Computed values

- amorphous Si3N4 with 4.3 NH2 and 4.3 NH per nm², reaction N-H* + Ru(EtCp)(NC4H4) → N-Ru(EtCp)* + pyrrole (Ru(EtCp)(NC4H4) = (ethylcyclopentadienyl)(pyrrolyl)ruthenium) at a full inhibitor layer of acetic acid (bound by AcOH + NH2* → C2H3O2* + NH3; 4.3 per nm²), 1.16 nm² cell: rev-vdW-DF2//r2SCAN+rVV10 (remark: not checked against measurements; its edge-sharing tetrahedra may be unusually reactive; one patch of a glass that a learned potential made; the slab has a lower form) E_TS relative to the separated reactants 1.53 eV, activation energy from the adsorbed state 2.28 eV, change in transition-state energy on inhibition, inhibited minus uninhibited, most favourable site on each surface 1.22 eV, E(adsorbed products) − E(separated reactants) 0.86 eV, ΔE, separated reactants → separated products 1.85 eV
- the gas-phase dissociative electron attachment e⁻ + AlMeBr2 → AlMeBr⁻ + Br: PBE0-D3(BJ)//ωB97X-D3(BJ) (remark: not checked against measurements) minimum energy thermochemically required for the reaction at 0 K 2.75 eV
- methylated amorphous SiO2 (a model of SiOCH), with 2.8 Si-CH3 and 1.4 OH per nm², inhibitor layer of 1,3-diisopropylimidazol-2-ylidene (bound by IiPr + H* → C9H17N2*), 1.45 nm² cell: r2SCAN+rVV10 (remark: this method missed its lab check on layers' densities and losses; one more molecule would fit; one patch of a glass that a learned potential made; the slab may have a lower form) areal density at saturation (limit: no sites left, or further molecules bound more than 0.5 eV less strongly than the first) 0.7 molecules per nm²
- wurtzite ZnO, N_O–N_O complex, charge -1, spin 1/2, about Cs symmetry, nucleus: Zn with 2 N at 1.95 to 1.96 Å and 2 O at 2.01 Å, 1.95 Å from the atom with the most spin: HSE (remark: the isotropic part lacks core polarization) ⁶⁷Zn principal hyperfine coupling constant (smallest in magnitude) -81.2 MHz, ⁶⁷Zn principal hyperfine coupling constant (intermediate in magnitude) -104 MHz, principal component of A(⁶⁷Zn) with the largest absolute value -122 MHz
- NH3-mediated Si–O bond hydrolysis in Si(OH)2F–OSi(OH)3 (SiO2 cluster model) in water, 3 further explicit waters, etchant at 1 mol/L, associative path: PBE0-D3(BJ)/SMD//B3LYP-D4 (remark: this method missed its lab check) Gibbs free energy of the reactant complex relative to the separated reactants at 25 °C -13.4 kJ/mol, Gibbs energy of activation Δ‡G for TS1 measured from the isolated reactants (formation of the Si-O bond, 25 °C) 35.9 kJ/mol, Gibbs energy change from the separated reactants to the first intermediate (adduct) at 25 °C 30.6 kJ/mol, ΔG(TS2, 2 H transfers) vs. separated reactants at 25 °C 29.2 kJ/mol, Gibbs energy ΔG of the 2nd intermediate (addition complex) relative to the infinitely separated reactants at 25 °C -0.3 kJ/mol, ΔG(TS3, Si–O cleavage) vs. separated reactants at 25 °C 31.7 kJ/mol
- (La, Nb):Hf0.5Zr0.5O2, antipolar orthorhombic Pbca, La/(all cations) = 12.5%, Nb/(all cations) = 12.5%, stress-free, one quasi-random Hf12Zr12La4Nb4O64 cell: r²SCAN (remark: not checked against measurements) theoretical electronic band gap (counting any defect levels) 3.1 eV
- low-density amorphous structure of InGaZnO4 at 5.53 grams per cubic centimetre, O atom (bonded to 1 In, 2 Ga and 1 Zn; 3.96 Å from the defect) at interstitial H (charge -1; as a hydroxyl; nearest metals Ga at 2.4 Å, Zn at 2.5 Å, Zn at 2.5 Å, Zn at 2.9 Å and Ga at 3.1 Å): r²SCAN (remark: such values missed their lab check; a learned potential made the glass; it may ionize in a larger cell; metals trap two of the electrons, and in HSE06 such forms are almost never as stable as charge +1; includes a lasting rearrangement of the glass) ¹⁷O QCC (C_Q) 2.53 MHz, electric field gradient asymmetry parameter 0.66
- adsorbed CH3C on the (0001) surface of ruthenium, 1.02 nm² cell: rev-vdW-DF2 surface work function at 5.9 adsorbates/nm² 3.98 eV, average net Bader charge on each adsorbate at 5.9 nm^-2 -0.42 e, surface work function at 6.9 adsorbates/nm² 3.89 eV, average net Bader charge on each adsorbate at 6.9 nm^-2 -0.42 e, surface work function at 7.9 adsorbates/nm² 3.79 eV, average net Bader charge on each adsorbate at 7.9 nm^-2 -0.41 e
- NH adsorbate on Rh(111): optB88-vdW//rev-vdW-DF2 (remark: the same calculation in rev-vdW-DF2 missed its lab check) formation energy (reference species: NH3(g), H2(g)) -0.24 eV
- a shorted capacitor of polar (Pca21) Hf0.5Zr0.5O2 (111) between Ru(0001) electrodes, 6 cation planes thick, ordered alloy, hcp Ru strained to fit the film, abrupt single-domain model, polarization counted from cubic fluorite, with La in place of all the outermost cations and 1/2 O removed for each outermost cation at its top interface, polarized toward the top interface: HSE06 band edges on the r2SCAN+rVV10 line-up (remark: this method missed its lab check) n-type Schottky barrier with polarisation pointing away from the interface 2.17 eV, conduction-band offset from the electrode Fermi level (P toward the interface) 2.62 eV, φ_Bp at the interface where P points from the electrode into the film 3.50 eV, hole Schottky barrier height with polarization pointing toward the interface 3.06 eV
- aqueous half-reaction [Ru(CH3N5)(OH)(H2O)4]²⁺ + e⁻ ⇌ [Ru(CH2N5)(H2O)5]⁺, ligand, in any protonation state: 5-aminotetrazolate: r2SCAN-D4/SMD//B3LYP-D4 with 12 explicit outer waters (remark: the method's mean absolute error on like measurements is 0.30 V) E°_red (vs. SHE) -0.21 V
- BHN(C(CH3)(NCH(CH3)2))(CH(CH3)2)* → iPr-amd* + BH* on Cu(111), iPr-amd: N,N'-diisopropylacetamidinate: r2SCAN+rVV10//rev-vdW-DF2 (remark: the same calculation in rev-vdW-DF2 missed its lab check) activation barrier relative to the adsorbed reactant 1.32 eV